GFN1-xTB (tight binding) gives ordered Sn0.25Si0.25Ge0.5 (P-4m2) a bulk elastic modulus of 72 GPa.

PBE gives ordered W0.5Mo0.5Te2 (Pmn2_1) a density of states within about 0.4 eV of the Fermi energy of 0.327 states/eV per atom.